r2SCAN gives InAg2 (C2/m) (on the lattice of Mg2In) a calculated bandgap energy of 0.00 eV.
PBEsol+D3(BJ) gives Al5P4As (Imm2) (at 4 GPa) a volume of 19.6 Å^3/atom.
HSE06 gives K3P (P63/mmc) (+2.4% biaxial strain in the (0001) plane) a calculated smallest valence-to-conduction band gap at the same k-point of 0.780 eV.
SevenNet-0 (machine-learned potential) gives SnTiLi4O6 (C2/m) (remark: doubtful: the cell and its end members may not have kept one structure) a mixing energy relative to Li2SnO3 and Li2TiO3 in the Cmmm structure of 12.81 meV per atom.
r2SCAN predicts that AgLa2F8 (C2/m) has a ΔEf of -3.50 eV per atom.
PET-OMAD-S (machine-learned potential) gives CuNb3 (Pm-3n) a volume of 16.2 Å^3/atom.
AM05 gives NiPt2Mg (Cmmm) (+2.25% shear strain between [010] and [100]) a magnetization M of 0.00 Bohr magnetons per atom.
HSE06 predicts that Sn5SSe3Te (I4mm) (on the lattice of Pb5SSe3Te) has a calculated smallest valence-to-conduction band gap at the same k-point of 0.516 eV.
MACE-MPA-0 (machine-learned potential) gives AlAuTi (P-62m) a ΔEf of -0.48 eV per atom.
HSE06 gives Al5As2Sb3 (R3m) a calculated smallest valence-to-conduction band gap at the same k-point of 1.308 eV and a directionally averaged hole effective mass (harmonic mean) of 0.254 mₑ.
HSE06 gives B2NP (P3m1) (at 16 GPa) a calculated bandgap energy of 0.59 eV.
HSE06 gives GeSb2Se4 (R-3m) (at 0.5 GPa) a calculated smallest valence-to-conduction band gap at the same k-point of 0.342 eV.